Computed values

revM06 gives monoclinic LaAuS2 (#7) a computed lowest direct band-gap energy E_dir of 4.338 eV.
DSH gives orthorhombic Cs3RbOCl2 (#71) a computed lowest direct band-gap energy E_dir of 3.811 eV.